Si3H8 adsorbed on Si-terminated MnP-type RhSi(011) (axes b < a < c) precovered with 4.4 PF3 per nm² (A = 1.58 nm²) was studied in optB88-vdW//rev-vdW-DF2 (remark: the same calculation in rev-vdW-DF2 missed its lab check on clean surfaces; it may split as it lands; an adsorbed state may be short-lived; it binds differently on the clean surface), where its change in adsorption energy from the clean surface (positive if weaker) equals 0.30 eV.

Within r²SCAN+rVV10//rev-vdW-DF2, CH2OH on Ru(0001) with 1.3 hfac nm⁻² preadsorbed (1.59 nm² cell, hfac: hexafluoroacetylacetonate) (remark: the same calculation in rev-vdW-DF2 missed its lab check on clean surfaces; the clean surface's cell may differ in width) is found to have a change in adsorption energy from the clean surface (positive if weaker) of -0.34 eV.

NH2* on Rh(211) with C5H5 preadsorbed at 1.7 nm⁻² (A = 1.78 nm²) was studied in optB88-vdW//rev-vdW-DF2 (remark: the same calculation in rev-vdW-DF2 missed its lab check on clean surfaces; the search may have missed a lower arrangement of the layer; the clean surface's cell may differ in width), where its change in adsorption energy from the clean surface (positive if weaker) equals 0.08 eV.

Within optB88-vdW//rev-vdW-DF2, AlI3 adsorbed on Al/Co-terminated CoAl(110) precovered with 3.3 CH2CHCH2 per nm² (0.91 nm² cell) (remark: the same calculation in rev-vdW-DF2 missed its lab check on clean surfaces; an adsorbate has partly split; it may split as it lands; a ligand has nearly left the adsorbed molecule) is found to have a change in adsorption energy from the clean surface (positive if weaker) of 1.44 eV.

Within rev-vdW-DF2, chlorine adatom on Si-terminated MoSi2(112) (tetragonal) bearing 2.4 preadsorbed (CH3)3CN groups per square nanometre (A = 1.65 nm²) (remark: this method missed its lab check on clean surfaces; the clean surface's cell may differ in width) is found to have a change in adsorption energy from the clean surface (positive if weaker) of 0.03 eV.

SiHI2 on nickel-terminated δ-Ni2Si(100) (axes b < a < c) with a pre-existing iodine coverage of 5.7 atoms per nm² (A = 1.05 nm²) was studied in rev-vdW-DF2 (remark: this method missed its lab check on clean surfaces; an adsorbed state may be short-lived), where its change in adsorption energy from the clean surface (positive if weaker) equals 1.37 eV.

SiH4 adsorbed on Ru/Si-terminated CsCl-type RuSi(110) precovered with 6.2 CO per nm² (A = 0.97 nm²) was studied in RPBE//rev-vdW-DF2 (remark: the same calculation in rev-vdW-DF2 missed its lab check on clean surfaces; it may split as it lands; an adsorbed state may be short-lived), where its change in adsorption energy from the clean surface (positive if weaker) equals 0.95 eV.

Within optB88-vdW//rev-vdW-DF2, adsorbed Si2Cl6 on the mixed Co/Si-terminated (100) surface of CoSi with an ethylcyclopentadienyl (EtCp) precoverage of 1.9 per nm² (A = 1.56 nm²) (remark: the same calculation in rev-vdW-DF2 missed its lab check on clean surfaces; an adsorbed state may be short-lived; the clean surface's cell may differ in width) is found to have a change in adsorption energy from the clean surface (positive if weaker) of 0.10 eV.

SiH4 adsorbed on Si-terminated Mo3Si(110) precovered with 17.7 F per nm² (1.35 nm² cell) was studied in rev-vdW-DF2 (remark: this method missed its lab check on clean surfaces; the surface itself rearranges; it may split as it lands; it binds differently on the clean surface), where its change in adsorption energy from the clean surface (positive if weaker) equals 1.21 eV.

Within optB88-vdW//rev-vdW-DF2, the CH3CH2I adsorbate on Mo(110) precovered with ethylcyclopentadienyl at an areal density of 2.3 nm⁻² (A = 1.75 nm²) (remark: the same calculation in rev-vdW-DF2 missed its lab check on clean surfaces; the clean surface's cell may differ in width) is found to have a change in adsorption energy from the clean surface (positive if weaker) of 0.56 eV.

Ru(acac)3 adsorbed on Al-terminated RuAl(100) precovered with 22.3 Ru per nm² (1.61 nm² cell, acac: acetylacetonate) was studied in RPBE//rev-vdW-DF2 (remark: the same calculation in rev-vdW-DF2 missed its lab check on clean surfaces; the search may have missed a lower arrangement of the layer; it binds differently on the clean surface), where its change in adsorption energy from the clean surface (positive if weaker) equals -2.18 eV.

Co(CH2CHCH2)(CO)3 adsorbed on Si-terminated CoSi2(111) precovered with 6.1 Co per nm² (1.49 nm² cell) was studied in RPBE//rev-vdW-DF2 (remark: the same calculation in rev-vdW-DF2 missed its lab check on clean surfaces; a bond is so stretched that an adsorbate may be little more than its pieces; it binds differently on the clean surface), where its change in adsorption energy from the clean surface (positive if weaker) equals -1.34 eV.

Within RPBE//rev-vdW-DF2, Ni(CO)4 adsorbed on Ni/Si-terminated NiSi(111) precovered with 5.2 Cl per nm² (1.16 nm² cell) (remark: the same calculation in rev-vdW-DF2 missed its lab check on clean surfaces; an adsorbed state may be short-lived; it binds differently on the clean surface) is found to have a change in adsorption energy from the clean surface (positive if weaker) of -0.27 eV.

Within r²SCAN+rVV10//rev-vdW-DF2, SiHCl3 adsorbed on Cl-precovered (7.9 nm⁻²) Si-terminated TaSi2(10-12) (A = 1.53 nm²) (remark: the same calculation in rev-vdW-DF2 missed its lab check on clean surfaces; the surface itself rearranges; the layer rearranges into a lower form than its reference; an adsorbed state may be short-lived; may include a further rebuilding of the surface; the clean surface was searched harder than the layer) is found to have a change in adsorption energy from the clean surface (positive if weaker) of 0.10 eV.

Within rev-vdW-DF2, AlCl3 adsorbed on the Al/Ni-terminated (110) surface of NiAl precovered with 2.4 dmap per nm² (1.64 nm² cell, dmap: 1-dimethylamino-2-propoxide) (remark: this method missed its lab check on clean surfaces; the layer has a lower arrangement that the search missed; the clean surface's cell may differ in width) is found to have a change in adsorption energy from the clean surface (positive if weaker) of -0.41 eV.

CH3CH(CH3)OH(ads) on Ir(111) (1.9 CH3C5H4/nm² preadsorbed) (A = 1.61 nm²) was studied in r²SCAN+rVV10//rev-vdW-DF2 (remark: the same calculation in rev-vdW-DF2 missed its lab check on clean surfaces; the clean surface's cell may differ in width; it binds differently on the clean surface), where its change in adsorption energy from the clean surface (positive if weaker) equals 0.34 eV.

Within r²SCAN+rVV10//rev-vdW-DF2, WOF4/CH3-covered tetragonal WSi2(112) (Si-terminated, 4.8 CH3/nm²) (A = 1.24 nm²) (remark: the same calculation in rev-vdW-DF2 missed its lab check on clean surfaces; it binds differently on the clean surface) is found to have a change in adsorption energy from the clean surface (positive if weaker) of 0.23 eV.

H2 adsorbed on the Cl-precovered (8.8 nm⁻²), Al/Ir-terminated IrAl(110) surface (A = 1.02 nm²) was studied in r²SCAN+rVV10//rev-vdW-DF2 (remark: the same calculation in rev-vdW-DF2 missed its lab check on clean surfaces; it may split as it lands), where its change in adsorption energy from the clean surface (positive if weaker) equals 0.00 eV.

AlH3(N(CH3)3) adsorbed on Al/Rh-terminated RhAl(110) precovered with 3.0 CH2CHCH2 per nm² (A = 1.01 nm²) was studied in optB88-vdW//rev-vdW-DF2 (remark: the same calculation in rev-vdW-DF2 missed its lab check on clean surfaces; it may split as it lands), where its change in adsorption energy from the clean surface (positive if weaker) equals 0.80 eV.

SiH3SiH2 adsorbed on Si-terminated IrSi(011) (axes b < a < c) with 7.6 Si per nm² adsorbed beforehand (A = 1.57 nm²) was studied in rev-vdW-DF2 (remark: this method missed its lab check on clean surfaces; an adsorbate has partly split), where its change in adsorption energy from the clean surface (positive if weaker) equals 1.17 eV.

Within RPBE//rev-vdW-DF2, Ti(CH3)Cl3 adsorbed on Al-terminated γ-TiAl(110) precovered with 8.8 Cl per nm² (A = 1.37 nm²) (remark: the same calculation in rev-vdW-DF2 missed its lab check on clean surfaces; the surface itself rearranges; the layer rearranges into a lower form than its reference; an adsorbed state may be short-lived; the search may have missed a lower arrangement of the layer; may include a further rebuilding of the surface; the layer is metastable; it binds differently on the clean surface) is found to have a change in adsorption energy from the clean surface (positive if weaker) of 1.56 eV.

Al(CH3CH(CH2)CH3)3 adsorbed on Al/Sc-terminated Al3Sc(111) precovered with 6.9 Cl per nm² (A = 2.03 nm²) was studied in rev-vdW-DF2 (remark: this method missed its lab check on clean surfaces; it binds differently on the clean surface), where its change in adsorption energy from the clean surface (positive if weaker) equals 0.70 eV.

Within rev-vdW-DF2, SiH3Cl adsorbed on the N(CH3)2-precovered Si-terminated NbSi2(10-12) surface (3.9 N(CH3)2/nm²) (A = 1.53 nm²) (remark: this method missed its lab check on clean surfaces; an adsorbed state may be short-lived; it binds differently on the clean surface) is found to have a change in adsorption energy from the clean surface (positive if weaker) of 0.68 eV.